Computed values

r2SCAN, against HSE06's band edges predicts that a Cu interstitial defect in orthorhombic Y2HfO5 (Cmcm) has a donor transition level below the conduction band minimum of 1.21 eV, a trap depth of the deepest defect level, relative to the nearest band edge of 1.41 eV and an acceptor level above the VBM of 4.58 eV. r2SCAN+rVV10, against HSE06's band edges gives interstitial Ni in ZnTe (P6422) a donor transition level below the conduction band minimum of 1.04 eV and a trap depth of the deepest defect level, relative to the nearest band edge of 0.39 eV. a hydrogen-like model (on r2SCAN's band mass) predicts that an As interstitial defect in tetragonal AgCuHgGeTe4 (I-4) (remark: a hydrogen-like estimate) has a donor transition level below the conduction band minimum of 0.01 eV and a trap depth of the deepest defect level, relative to the nearest band edge of 0.01 eV. r2SCAN, against HSE06's band edges predicts that a substitutional In atom in cubic C (Fd-3m) has a donor transition level below the conduction band minimum of 4.33 eV, an acceptor level above the VBM of 1.84 eV and a trap depth of the deepest defect level, relative to the nearest band edge of 1.84 eV. r2SCAN, against HSE06's band edges gives a Ni interstitial defect in ZnSe a donor transition level below the conduction band minimum of 1.07 eV and a trap depth of the deepest defect level, relative to the nearest band edge of 1.07 eV. r2SCAN, against HSE06's band edges gives an Ag interstitial defect in orthorhombic Sr2GeO4 (Pna2_1) a donor transition level below the conduction band minimum of 1.50 eV, an acceptor level above the VBM of 3.97 eV and a trap depth of the deepest defect level, relative to the nearest band edge of 1.50 eV. a hydrogen-like model (on r2SCAN's band mass) gives interstitial Ag in In4GeSe4 (Pa-3) (remark: a hydrogen-like estimate) a donor transition level below the conduction band minimum of 0.01 eV and a trap depth of the deepest defect level, relative to the nearest band edge of 0.01 eV. r2SCAN+rVV10, against HSE06's band edges gives Br on S's site in InAsS4 (I-4) a donor transition level below the conduction band minimum of 1.47 eV, an acceptor level above the VBM of 1.51 eV and a trap depth of the deepest defect level, relative to the nearest band edge of 1.47 eV. r2SCAN, against HSE06's band edges gives a Mn interstitial defect in orthorhombic Ca3MgO4 (Cmmm) a donor transition level below the conduction band minimum of 0.98 eV and a trap depth of the deepest defect level, relative to the nearest band edge of 2.21 eV. r2SCAN, against HSE06's band edges predicts that interstitial N in Dy2O3 (P-3m1) (remark: 4f levels left out) has a donor transition level below the conduction band minimum of 3.91 eV, an acceptor level above the VBM of 2.62 eV and a trap depth of the deepest defect level, relative to the nearest band edge of 2.62 eV. r2SCAN, against HSE06's band edges predicts that a Zn interstitial defect in rhombohedral Ba3Sc4O9 (R-3m) has a donor transition level below the conduction band minimum of 1.49 eV and a trap depth of the deepest defect level, relative to the nearest band edge of 1.61 eV. r2SCAN+rVV10, against HSE06's band edges predicts that Mn at the Ta position in rhombohedral Ta2W2O11 (R-3m) has a donor transition level below the conduction band minimum of 3.45 eV, an acceptor level above the VBM of 0.93 eV and a trap depth of the deepest defect level, relative to the nearest band edge of 1.09 eV. r2SCAN, against HSE06's band edges predicts that interstitial Ag in HfGe2O6 (C2/c) has a donor transition level below the conduction band minimum of 1.49 eV, an acceptor level above the VBM of 4.47 eV and a trap depth of the deepest defect level, relative to the nearest band edge of 1.49 eV. r2SCAN, against HSE06's band edges gives a H interstitial defect in cubic SrCa3O4 (Pm-3m) a donor transition level below the conduction band minimum of 1.66 eV, an acceptor level above the VBM of 3.36 eV, a trap depth of the deepest defect level, relative to the nearest band edge of 1.66 eV and an E_f(H_i⁺) at the VBM referenced to H2(g) of -0.99 eV. r2SCAN, against HSE06's band edges predicts that Zn at the Y position in orthorhombic Y2Ti3O9 (Pnma) has a donor transition level below the conduction band minimum of 3.08 eV, a trap depth of the deepest defect level, relative to the nearest band edge of 0.80 eV and an EA − EV for Zn of 0.80 eV. r2SCAN, against HSE06's band edges predicts that Sb at the Zr position in monoclinic Zr2ON2 (C2/m) has a donor transition level below the conduction band minimum of 0.57 eV, an acceptor level above the VBM of 2.32 eV and a trap depth of the deepest defect level, relative to the nearest band edge of 0.57 eV. r2SCAN, against HSE06's band edges gives Cr on Ge's site in SrGeO3 (Pm-3m) a donor transition level below the conduction band minimum of 0.90 eV, an acceptor level above the VBM of 1.81 eV and a trap depth of the deepest defect level, relative to the nearest band edge of 0.90 eV. r2SCAN+rVV10, against HSE06's band edges gives Ge at the Te position in orthorhombic Cd4TeSe3 (Pmm2) a donor transition level below the conduction band minimum of 0.79 eV, a defect luminescence band maximum of 0.00 eV and a classical energy barrier to non-radiative capture at the defect of 0.06 eV. r2SCAN, against HSE06's band edges predicts that Co on Sn's site in rutile SnO2 (P42/mnm) has a donor transition level below the conduction band minimum of 2.05 eV, an acceptor level above the VBM of 1.99 eV, a trap depth of the deepest defect level, relative to the nearest band edge of 0.85 eV, a defect luminescence band maximum of 1.54 eV and a classical energy barrier to non-radiative capture at the defect of 1.18 eV. r2SCAN, against HSE06's band edges predicts that In on Ti's site in TiV2O7 (Pa-3) has a donor transition level below the conduction band minimum of 2.60 eV, an acceptor level above the VBM of 0.83 eV, a trap depth of the deepest defect level, relative to the nearest band edge of 0.83 eV, a defect luminescence band maximum of 1.95 eV and a classical energy barrier to non-radiative capture at the defect of 1.12 eV. r2SCAN, against HSE06's band edges predicts that Be on B's site in AgHg2BS4 (Pmn21) has a donor transition level below the conduction band minimum of 1.30 eV, an acceptor level above the VBM of 0.34 eV and a trap depth of the deepest defect level, relative to the nearest band edge of 0.34 eV. r2SCAN, against HSE06's band edges gives Mg at the Ag position in monoclinic Ca2AgTaO6 (P2_1/m) a donor transition level below the conduction band minimum of 0.83 eV, an acceptor level above the VBM of 0.89 eV and a trap depth of the deepest defect level, relative to the nearest band edge of 0.83 eV. r2SCAN+rVV10, against HSE06's band edges gives Ge on Te's site in MgCd3Te4 (Amm2) a donor transition level below the conduction band minimum of 1.54 eV, a defect luminescence band maximum of 0.22 eV and a classical energy barrier to non-radiative capture at the defect of 0.05 eV. r2SCAN, against HSE06's band edges predicts that a Co interstitial defect in monoclinic ZnP2 has a donor transition level below the conduction band minimum of 0.90 eV, an acceptor level above the VBM of 1.44 eV and a trap depth of the deepest defect level, relative to the nearest band edge of 0.55 eV.